Calculated properties

ωB97X-D3(BJ) predicts that gaseous Sn(SiCl3)Cl3⁻ (doublet, anion of: trichloro(trichlorosilyl)tin) has a minimum spin population (Hirshfeld) of a terminal chlorine atom bound to the central tin of 0.03 and a highest Hirshfeld spin population on one terminal chlorine atom bound to the central tin of 0.18.